First-principles data

DFT-HSE06 run on monoclinic ZrO2 in P21/c, N on O's site next to Nb on Zr's site, charge -1, spin 1/2, on the O site with 4 Zr at a mean 2.21 Å, about C1 symmetry, nucleus: Zr with 7 O at 2.05 to 2.28 Å, 3.43 Å from the atom with the most spin (remark: hardly checked against measurements for such a metal; the isotropic part is numerically unsure by about 3 MHz; the isotropic part lacks core polarization) finished: smallest-magnitude principal value of the ⁹¹Zr hyperfine tensor = -8.22 MHz, intermediate-magnitude principal value of the ⁹¹Zr hyperfine tensor = -9.35 MHz, largest-magnitude principal value of the ⁹¹Zr hyperfine tensor = -10.2 MHz
DFT-HSE06 run on ordered Hf0.5Zr0.5O2 in No. 7, aluminum–tungsten defect pair (Al_{Hf}–W_{Hf}), polar orthorhombic phase, Hf and Zr in alternate (001) planes, charge -1, spin 1, about C1 symmetry, nucleus: Zr with 7 O at 2.09 to 2.29 Å, 3.38 Å from the atom with the most spin (remark: hardly checked against measurements for such a metal; the isotropic part is numerically unsure by about 3 MHz; the isotropic part lacks core polarization) finished: smallest-magnitude principal value of the ⁹¹Zr hyperfine tensor = -5.65 MHz, intermediate-magnitude principal value of the ⁹¹Zr hyperfine tensor = -6.27 MHz, largest-magnitude principal value of the ⁹¹Zr hyperfine tensor = -7.59 MHz